Calculated properties

NH2-covered Al-terminated NiAl(100), in-plane cell area 1.0 nm²; r2SCAN+rVV10//rev-vdW-DF2 (remark: not checked against measurements); E_f per adsorbate at 1.0 nm⁻² (average, referenced to NH3(g) and H2(g)): -1.90 eV; E_f per adsorbate at 4.0 nm⁻² (average, referenced to NH3(g) and H2(g)): -1.67 eV; E_f per adsorbate at 6.0 nm⁻² (average, referenced to NH3(g) and H2(g)): -1.50 eV; E_f per adsorbate at 8.0 nm⁻² (average, referenced to NH3(g) and H2(g)): -1.39 eV; E_f per adsorbate at 10.0 nm⁻² (average, referenced to NH3(g) and H2(g)): -1.27 eV; E_f per adsorbate at 12.1 nm⁻² (average, referenced to NH3(g) and H2(g)): -1.17 eV
Ti5Si3(0001) slab with Si/Ti termination and a SiCl adsorbate layer, in-plane cell area 1.44 nm²; optB88-vdW//rev-vdW-DF2 (remark: not checked against measurements; at best metastable in rev-vdW-DF2; lies above a mixture of thinner and denser layers in rev-vdW-DF2; the program warned about an electronic state); average formation energy per adsorbate at a coverage of 6.3 nm⁻², relative to gas-phase SiH4, HCl and H2: -1.42 eV
P atoms adsorbed on the η2-phase CuAl (001) surface, Al/Cu-terminated, in the b < c < a cell setting, in-plane cell area 1.23 nm²; optB88-vdW//rev-vdW-DF2 (remark: not checked against measurements; the surface itself rearranges); E_f per adsorbate at 6.5 nm⁻² (average, referenced to PH3(g) and H2(g)): -0.88 eV
acetylacetonate adsorbates on rhodium (100), 1.82 nm² cell, acac: acetylacetonate; rev-vdW-DF2 (remark: not checked against measurements); average formation energy per adsorbate at a coverage of 0.6 nm⁻², relative to gas-phase CH4, H2O and H2: 3.71 eV; average formation energy per adsorbate at a coverage of 1.1 nm⁻², relative to gas-phase CH4, H2O and H2: 3.62 eV; average formation energy per adsorbate at a coverage of 1.7 nm⁻², relative to gas-phase CH4, H2O and H2: 3.63 eV; average formation energy per adsorbate at a coverage of 2.2 nm⁻², relative to gas-phase CH4, H2O and H2: 3.70 eV; average formation energy per adsorbate at a coverage of 2.8 nm⁻², relative to gas-phase CH4, H2O and H2: 4.04 eV; average formation energy per adsorbate at a coverage of 3.3 nm⁻², relative to gas-phase CH4, H2O and H2: 4.24 eV
an adlayer of CH on Al-terminated Ni2Al3(10-11), 1.21 nm² cell; r2SCAN+rVV10//rev-vdW-DF2 (remark: not checked against measurements); E_f per adsorbate at 0.8 nm⁻² (average, referenced to CH4(g) and H2(g)): 0.00 eV; E_f per adsorbate at 4.1 nm⁻² (average, referenced to CH4(g) and H2(g)): 0.14 eV; E_f per adsorbate at 5.0 nm⁻² (average, referenced to CH4(g) and H2(g)): 0.39 eV; E_f per adsorbate at 5.8 nm⁻² (average, referenced to CH4(g) and H2(g)): 0.56 eV; E_f per adsorbate at 8.3 nm⁻² (average, referenced to CH4(g) and H2(g)): 0.93 eV
an adlayer of atomic B on Ir(100), 1.19 nm² cell; optB88-vdW//rev-vdW-DF2 (remark: the surface itself rearranges; may be far too high, as forms that rebuild the surface were set aside); E_f per adsorbate at 19.3 nm⁻² (average, referenced to BH3(g) and H2(g)): -1.52 eV
an adlayer of CHC on Al-terminated D023-ZrAl3(110), 1.47 nm² cell; rev-vdW-DF2 (remark: not checked against measurements; the surface itself rearranges; may be far too high, as forms that rebuild the surface were set aside); E_f per adsorbate at 12.2 nm⁻² (average, referenced to CH4(g) and H2(g)): 3.69 eV
overlayer of C adatoms on the Al/Cu-terminated θ-phase CuAl2(101) surface, in-plane cell area 1.41 nm²; optB88-vdW//rev-vdW-DF2 (remark: not checked against measurements; the surface itself rearranges; lies above a mixture of thinner and denser layers in rev-vdW-DF2); E_f per adsorbate at 2.1 nm⁻² (average, referenced to CH4(g) and H2(g)): 1.98 eV; E_f per adsorbate at 4.3 nm⁻² (average, referenced to CH4(g) and H2(g)): 1.92 eV; E_f per adsorbate at 6.4 nm⁻² (average, referenced to CH4(g) and H2(g)): 1.93 eV
adlayer of TiCp on Si/Ti-terminated C54-TiSi2(131) (axes a < b < c), in-plane cell area 1.84 nm²; rev-vdW-DF2 (remark: not checked against measurements); mean formation energy per adsorbate at 0.5 per nm², against Ti(s), CH4(g) and H2(g): 3.45 eV; mean formation energy per adsorbate at 1.1 per nm², against Ti(s), CH4(g) and H2(g): 3.40 eV; mean formation energy per adsorbate at 1.6 per nm², against Ti(s), CH4(g) and H2(g): 3.39 eV; mean formation energy per adsorbate at 2.2 per nm², against Ti(s), CH4(g) and H2(g): 3.38 eV; mean formation energy per adsorbate at 2.7 per nm², against Ti(s), CH4(g) and H2(g): 3.36 eV; mean formation energy per adsorbate at 3.3 per nm², against Ti(s), CH4(g) and H2(g): 3.55 eV
adlayer of CoCp on Co/Si-terminated CoSi2(110), in-plane cell area 1.62 nm²; optB88-vdW//rev-vdW-DF2 (remark: not checked against measurements); mean formation energy per adsorbate at 0.6 per nm², against Co(s), CH4(g) and H2(g): 4.24 eV; mean formation energy per adsorbate at 1.2 per nm², against Co(s), CH4(g) and H2(g): 4.22 eV; mean formation energy per adsorbate at 1.9 per nm², against Co(s), CH4(g) and H2(g): 4.23 eV; mean formation energy per adsorbate at 2.5 per nm², against Co(s), CH4(g) and H2(g): 4.21 eV; mean formation energy per adsorbate at 3.1 per nm², against Co(s), CH4(g) and H2(g): 4.64 eV; mean formation energy per adsorbate at 3.7 per nm², against Co(s), CH4(g) and H2(g): 4.88 eV
RuAl(110) slab with Al/Ru termination and a CH3C adsorbate layer, in-plane cell area 1.01 nm²; RPBE//rev-vdW-DF2 (remark: not checked against measurements; a forced packing, past saturation); E_f per adsorbate at 11.8 nm⁻² (average, referenced to CH4(g) and H2(g)): 3.40 eV